Calculated properties

4H-SiC, vacancy–oxygen complex (V_{Si}–O_{i}), 4H polytype, charge +1, spin 1/2, on the hexagonal site of Si, about Cs symmetry, nucleus: Si with 4 C at 1.88 to 1.89 Å, 4.59 Å from the atom with the most spin; DD-PBE0 on HSE06 geometries (remark: a lower, rearranged state exists; the isotropic part lacks core polarization); isotropic ²⁹Si hyperfine coupling a -6.12 MHz; axial ²⁹Si hyperfine coupling b (A∥ = a + 2b) -1.33 MHz
R3m-phase InGaZnO4 doped on the Zn site at Al/(Al + Zn) = 11.1 at.% (1.4×10²¹ Al atoms/cm³), layered Ga/Zn ordering, periodically repeated neutral impurities, r2SCAN lattice of the pure host crystal, spin-orbit coupling not included; HSE06 on r2SCAN geometries (remark: not checked against measurements); dopant scattering potential for electrons (rms matrix element times cell volume, between states 0.73 Å⁻¹ apart and 1.51 eV from the band edge) 7 eV Å³
w-AlN, zirconium substitutional on aluminum, charge-neutral paramagnetic centers with 1 unpaired electron, N_def = 1×10^20 cm^-3; r2SCAN + T-matrix and Boltzmann transport (remark: this method missed its lab check; leaves out scattering by the defect's spin or reorientation; the change in the bonds probably reaches beyond the atoms calculated; the force constants are rough); mean phonon-defect scattering rate (2 THz) 94 ns⁻¹; mean phonon-defect scattering rate (3 THz) 52 ns⁻¹; mean phonon-defect scattering rate (4 THz) 300 ns⁻¹; mean phonon-defect scattering rate (6 THz) 150 ns⁻¹; mean phonon-defect scattering rate (8 THz) 120 ns⁻¹; mean phonon-defect scattering rate (12 THz) 130 ns⁻¹
H(ads) on Ir(111) predosed with F to 11.6 atoms per nm², surface cell area 1.03 nm²; rev-vdW-DF2; shortest bond from adsorbate H to surface Ir 1.60 Å